{"formula": "pristine (110) facet of W", "case": "ordered monolayer of the thiol C6H5F9S (R-SH → RS* + ½ H2, R = 1H,1H,2H,2H-perfluorohexyl), packing density 2.36 molecules/nm², 1 per supercell", "xc": "optB88-vdW on rev-vdW-DF2 geometries", "remark": "not checked against measurements; noisy by about 0.05 eV", "work function of the surface without the monolayer [eV]": 5.06}
{"formula": "Ruddlesden-Popper Ca2HfO4", "case": "(001) film at -2% biaxial strain, space group Pbca, the ideal Ruddlesden-Popper cell's axes a ≤ b, single domain at 0 K and fixed strain", "xc": "r2SCAN+rVV10 with PBEsol's Born charges and ε∞", "remark": "not checked against measurements", "large-signal εr (E ⊥ film plane, ±1 MV/cm)": 14.5, "P(1 MV/cm) − P(0) along the film normal [μC/cm2]": 1.20, "electrostatic energy density stored at 1 MV/cm along the film normal [J/cm³]": 0.61}
{"formula": "amorphous indium gallium oxide with an atomic In:Ga ratio of 1:1", "case": "O atom (bonded to 3 In and 1 Ga at 1.85 to 2.43 Å), quenched sample no. 4, free of defects", "xc": "LAK on r2SCAN geometries", "remark": "such values missed their lab check; a learned potential made the glass", "¹⁷O quadrupolar coupling constant C_Q [MHz]": -2.85}
{"formula": "bare AlN(10-10)", "case": "C atom (bonded to 3 H and Al) of intact adsorbed AlMe2Cl, coverage 1.08 per nm²", "xc": "r2SCAN ΔSCF on r2SCAN+rVV10 geometries", "remark": "its lab check passed, but had no case like this; at best metastable, as a reacted form is lower", "C 1s BE (vs. E_vac of the adsorbate-free surface, one-point calibration to experiment) [eV]": 288.73}
{"formula": "Hf(NMe2)4 adsorbed on bare Ti(0001)", "case": "coverage 0.84 per nm², intact", "xc": "r2SCAN+rVV10", "remark": "may include a change of the slab's magnetic state; the slab's magnetism is unchecked; the slab's magnetism is probably much exaggerated; at best metastable, as a reacted form is lower in r2SCAN+rVV10", "deformation energy of the substrate [eV]": 1.51, "deformation energy of the adsorbate [eV]": 2.69, "interaction energy of the deformed adsorbate and surface [eV]": -7.31, "dispersion component of the adsorption energy from the nonlocal correlation functional [eV]": -1.05}
{"formula": "aluminum", "sg": "Fm-3m", "case": "Ti-P pair (Ti on Al's site and P on Al's site), 108 atoms in the defect-free supercell", "xc": "RPBE on rescaled r2SCAN geometries", "remark": "the same calculation in r2SCAN missed its lab check on indium's pairs in Cu and Ag; takes r2SCAN's k-mesh correction, which is too large for this functional", "E_bind for the most energetically favourable geometry found (positive if bound) [eV]": 0.152}
{"formula": "CH3C(CH)CHC(CH2)CH3/Ru(10-15) adsorption system", "xc": "r2SCAN+rVV10//rev-vdW-DF2", "remark": "the same calculation in rev-vdW-DF2 missed its lab check", "E_form using CH4 gas and H2 gas as references [eV]": 4.60}
{"formula": "aluminum arsenide", "sg": "F-43m", "case": "Zr on Al's site at the intrinsic stacking fault on (111), defect charge of +1", "xc": "HSE06 on r2SCAN geometries", "remark": "not checked against measurements", "dopant segregation energy at the site closest to the fault plane, taken from the side of the polar fault with the lower dopant energy, negative values meaning segregation is favored [eV]": -0.075}
{"formula": "a-InGaZnO4 model prepared by cooling at 3 K/ps", "case": "O atom (bonded to 2 In and 2 Zn; to 2 In and 1 Zn without the defect; 2.46 Å from the defect) at interstitial H (charge -1; as H on metal; nearest metals Zn at 1.8 Å, In at 1.9 Å, Zn at 2.5 Å, In at 3.4 Å and Zn at 3.5 Å)", "xc": "HSE06 on r2SCAN geometries", "remark": "such values missed their lab check; a learned potential made the glass; usually not the lowest form at this charge; includes a lasting rearrangement of the glass", "¹⁷O quadrupolar coupling constant C_Q [MHz]": -2.20}
{"formula": "an isolated pair of neutral K and Y atoms", "case": "lowest electronic state found, relative to the separate atoms", "xc": "scalar-relativistic Hartree-Fock", "remark": "not checked against measurements", "interatomic potential at 0.6 Å [eV]": 793.0, "interatomic potential at 0.7 Å [eV]": 501.6, "interatomic potential at 0.8 Å [eV]": 327.4, "interatomic potential at 0.9 Å [eV]": 215.9, "interatomic potential at 1 Å [eV]": 145.1, "interatomic potential at 1.1 Å [eV]": 100.4}
{"formula": "reaction SiH3OC(CH3)(CHC(CH3)(O))* → acac* + SiH3* on Sc/Si-terminated ScSi(010) (axes c < a < b)", "case": "acac: acetylacetonate", "xc": "RPBE//rev-vdW-DF2", "remark": "the program warned about an electronic state; a lower, chelated state may have been missed; it probably has a faster way to split", "intrinsic activation energy of the surface step, from the adsorbed reactant [eV]": 0.12}
{"formula": "gas-phase AlF3(CO) fragmentation yielding AlF3 and CO", "xc": "ωB97M-V//ωB97X-D3(BJ)", "remark": "not checked against measurements", "D_0 [eV]": 0.57}